First-principles data

a-TiO2 with a surface OH coverage of 4.1 per nm², reaction Ru(PhEt)(Et-chd) → Ru(PhEt)* + Et-chd (Ru(PhEt)(Et-chd) = (1-ethyl-1,4-cyclohexadiene)(ethylbenzene)ruthenium), surface cell area 1.46 nm², p = 10 Pa
functional: transition-state theory on optB88-vdW//r2SCAN+rVV10
remark: r2SCAN+rVV10 missed its lab check on sticking probabilities; a higher saddle may lie on the way; a lower path may exist; an upper limit; crowded by its periodic images; its electronic state is in doubt; may be too low, as electrons probably enter the slab's coarsely sampled conduction band; one patch of a glass that a learned potential made
log10(r_net / s⁻¹) per site at 150 °C, competing reactions neglected: -7.8
log10(r_net / s⁻¹) per site at 250 °C, competing reactions neglected: -3.1
log10(r_net / s⁻¹) per site at 350 °C, competing reactions neglected: -1.7
log10(r_net / s⁻¹) per site at 450 °C, competing reactions neglected: -1.0

a-SiO2 with a surface OH coverage of 4.1 per nm², reaction [C6H4N3]* + Ru(EtCp)2 → EtCp* + [C6H4N3]Ru(EtCp) (Ru(EtCp)2 = bis(ethylcyclopentadienyl)ruthenium) at a full inhibitor layer of benzotriazole (bound by benzotriazole + OH* → C6H4N3* + H2O; 2.1 per nm²), surface cell area 1.45 nm², p = 10 Pa
functional: transition-state theory on rev-vdW-DF2//r2SCAN+rVV10
remark: not checked against measurements; a higher saddle may lie on the way; from a constrained structure, not a true saddle; one patch of a glass that a learned potential made; the slab has a lower form; with estimated vibrations
log10(r_net / s⁻¹) per site at 150 °C, competing reactions neglected: -45.3
log10(r_net / s⁻¹) per site at 250 °C, competing reactions neglected: -37.3
log10(r_net / s⁻¹) per site at 350 °C, competing reactions neglected: -31.8

amorphous HfO2 with 6.7 OH per nm², reaction O-H* + Hf(OtBu)4 → O-Hf(OtBu)3* + tBuOH (Hf(OtBu)4 = tetrakis(tert-butoxo)hafnium) at a full inhibitor layer of aniline (bound by aniline + OH* → C6H6N* + H2O; 4.2 per nm²), 1.19 nm² cell, gas at 10 Pa
functional: transition-state theory on HSE06-D3(BJ)//r2SCAN+rVV10
remark: not checked against measurements; a surface atom is drawn up, over an unknown barrier; an unconfirmed saddle; crowded by its periodic images; one patch of a glass that a learned potential made; the separated products may be too high; with estimated vibrations
log10(r_net / s⁻¹) per site at 150 °C, competing reactions neglected: -26.9
log10(r_net / s⁻¹) per site at 250 °C, competing reactions neglected: -23.3
log10(r_net / s⁻¹) per site at 350 °C, competing reactions neglected: -20.9

bare Ru(0001) surface, reaction Hf(NMe2)4 → Hf(NMe2)3* + NMe2* (Hf(NMe2)4 = tetrakis(dimethylamido)hafnium) at a full inhibitor layer of acetic acid (bound by AcOH → C2H3O2* + ½ H2; 7.6 per nm²), surface cell area 1.57 nm², p = 10 Pa
functional: transition-state theory on rev-vdW-DF2//r2SCAN+rVV10
remark: not checked against measurements; from a constrained structure, not a true saddle; the final products' energy is unknown; the inhibitors move aside, over an unknown barrier; with estimated vibrations
log10(r_net / s⁻¹) per site at 150 °C, competing reactions neglected: -65.4
log10(r_net / s⁻¹) per site at 250 °C, competing reactions neglected: -54.2
log10(r_net / s⁻¹) per site at 350 °C, competing reactions neglected: -46.5